DFT results

Task: estimate the r²SCAN result for amorphous 52.8SnO$_{2}$–22.7Ga$_{2}$O$_{3}$–24.5ZnO (mol%) (remark: a learned potential made the glass).
Answer: zero-frequency dielectric constant 13.7

Q: What does r²SCAN give for a-Si$_{0.6}$Y$_{0.4}$O$_{1.015}$N$_{0.523}$ (remark: a learned potential made the glass)?
A: The zero-frequency dielectric constant is 11.6.

Q: What does r²SCAN give for a-Si$_{0.36}$Al$_{0.33}$Sr$_{0.31}$O$_{0.731}$N$_{0.529}$ (remark: a learned potential made the glass)?
A: The zero-frequency dielectric constant is 10.1.

Task: estimate the r²SCAN result for amorphous 36.8Al$_{2}$O$_{3}$–49.6SiO$_{2}$–13.5Ta$_{2}$O$_{5}$ (mol%) (remark: a learned potential made the glass).
Answer: energy of formation (E$_{form}$) -2.981 eV/atom